Calculated properties

[DFT (PBE)] trilayer nickelate Ni3La4O8, under biaxial strain of +2% in the (100) plane (remark: doubtful): density of states within about 0.4 eV of the Fermi level = 0.244 states/eV per atom, spin polarisation near the Fermi level = -37.70 %, largest spin moment on one atom = 0.635 μB
[rVV10] W3MoS8 (P-6m2): lattice constant a = 3.214 Å, lattice constant c = 24.93 Å, density = 6.730 g/cm³, mean distance to the nearest neighbour = 2.439 Å, shortest distance from Mo to its first shell of neighbours = 2.435 Å, longest distance from Mo to its first shell of neighbours = 2.435 Å
[DFT (PBEsol)] CoAgO2 (R-3m), +1.5% strain applied along the [0001] axis (remark: without LO-TO splitting): highest zone-center phonon = 608 cm⁻¹
[r2SCAN meta-GGA] PtLi (Pm-3m) (remark: doubtful): mean Fermi velocity = 10.24 10⁵ m/s
[r2SCAN meta-GGA] HfTiCN (Pm), +0.8% strain applied along the [001] axis: longest distance from Hf to its first shell of neighbours = 2.292 Å, mean transverse strain = -0.151 %
[DFT-LDA] Si6C5Ge (P3m1) (remark: doubtful: it includes the strain energy of another functional's geometry): formation energy = -0.1 eV per atom
[DFT (PBEsol)] Ni6CoPd (R-3m), P = 10 GPa: magnetic moment = 0.7 μB per atom
[PET-OMAD-S (machine-learned potential)] BiNbLi2O6 (R-3), +3% strain applied along the [0001] axis: volume = 11 Å³ per atom